DFT results

When C6H6AlIO2 (space group P-1, #2) is calculated with HSE06+D3, the maximum first-shell bond length around aluminum is 1.712 Å.

We ran r2SCAN on RuRhCo2Al4 (space group I4/mmm, #139) (-0.75% biaxial strain in the (001) plane) and found that its strain along the (001) plane normal is 0.502 %.

We ran r2SCAN+D3(BJ) on C6H8N2 (space group P21/c, #14) (at 1.5 GPa) and found that its maximum first-shell bond length around nitrogen is 1.338 Å and its ΔV/V is -8.940 %.

We ran LDA+SOC on Bi2RuFeO6 (space group P4/mmm, #123) and found that its calculated VBM–CBM gap is 0.00 eV.

We ran r2SCAN+rVV10 on Sn4S2OSe3Te2 (space group Pm) (+2.4% biaxial strain in the (001) plane, other dimensions held) and found that its electronic density of states near the Fermi level (within about 0.4 eV) is 0.185 states/eV per atom, its energy relative to the unstrained structure is 10.50 meV per atom and its ⟨σ_∥⟩ (tension positive) is 2.757 GPa.

We ran PET-OMat-S (machine-learned potential) on FeIr3Ga4 (space group Im-3m, #229) and found that its formation enthalpy is -0.31 eV/atom.

When Lu3TlC (space group Pm-3m, #221) is calculated with PET-OMat-S (machine-learned potential), the bulk elastic modulus is 85 GPa.

When CoFe (space group P-3m1, #164) is calculated with r2SCAN (remark: not the ground state), the formation enthalpy is 0.09 eV/atom.

We ran r2SCAN on MnB (space group I41/amd, #141) (at 10 GPa) and found that its magnetization M is 1.07 Bohr magnetons per atom. Experiment gives MnB (Pnma) at ambient pressure a saturation moment per atom of 0.96 μB.

When Cd5S3Se2 (space group Immm, #71) (+1.5% shear strain between [001] and [100]) is calculated with r2SCAN, the energy relative to the unstrained structure is 0.603 meV per atom and the tangential stress is 0.598 GPa.

When FeGe2 (space group I4/mcm) (+2% uniaxial strain along [100]) is calculated with MACE-MPA-0 (machine-learned potential), the energy relative to the unstrained structure is 2.906 meV per atom and the stress along the uniaxial loading direction (positive for tension) is 3.186 GPa.

When La3YLu2O9 (space group P3m1, #156) is calculated with MACE-MPA-0 (machine-learned potential), the average volume per atom is 14.8 Å³/atom.

We ran r2SCAN on Fe3GaIn2 (space group P4/mmm, #123) (remark: doubtful: it relaxed to a cell whose proportions differ from the given one's by over 8%; without LO-TO splitting) and found that its top zone-centre optical mode is 216 cm^-1.

We ran HSE06+D3(BJ) on NiS2 (space group P63mc, #186) (-1.2% uniaxial strain along [11-20]) and found that its calculated VBM–CBM gap is 0.00 eV. When unstrained NiS2 (vaesite, Pa-3) is measured, the band gap is 0.3 eV (300 K, approximate value).

When V2Mn4GeSi (space group P4/mmm, #123) (P4/mmm order with 33% unlike pairs) is calculated with RPA@PBEsol (remark: doubtful: it includes the strain energy of another functional's geometry), the E_rel (reference: P4/mmm ordering, 100% unlike pairs) is 134.6 meV per atom.

When CrFe5Al4 (space group P4/mmm, #123) (+0.75% uniaxial strain along [001]) is calculated with PBEsol (remark: doubtful), the electronic density of states near the Fermi level (within about 0.2 eV) is 1.014 states/eV per atom and the spin polarization near the Fermi level is -50.12 %.

When Po (space group R-3m) is calculated with LDA (remark: doubtful), the bulk elastic modulus is 52 GPa.

We ran HSE06 on Sc2CoGa (space group P4/mmm, #123) (remark: doubtful: it includes the strain energy of another functional's geometry) and found that its formation enthalpy is -0.63 eV/atom.

When Ge8H26Al2N4 (space group P-1, #2) is calculated with HSE06 (remark: doubtful: it includes the strain energy of another functional's geometry), the formation enthalpy is -0.02 eV/atom.

When Hf2N (space group I41/amd, #141) is calculated with PBEsol, the average volume per atom is 15.2 Å³/atom.

We ran AM05 on L10 TiIr (+1.6% uniaxial strain along [110], other dimensions held) and found that its electronic density of states near the Fermi level (within about 0.2 eV) is 1.000 states/eV per atom and its average electron speed at the Fermi level is 4.132 10⁵ m/s.

When Sc2H2FBr3 (space group P3m1, #156) is calculated with r2SCAN, the calculated minimum direct band gap is 3.357 eV.

We ran DD-PBE0 on RbYbBr3 (space group Pm-3m, #221) (remark: 4f levels left out) and found that its calculated VBM–CBM gap is 6.60 eV.

We ran rev-vdW-DF2+U+SOC on MnNiTe2O8 (space group P-3m1, #164) (on the lattice of MnNiSe2O8) and found that its maximum site-projected spin moment is 4.639 Bohr magnetons and its maximum absolute site-resolved orbital moment m_orb is 0.181 Bohr magnetons.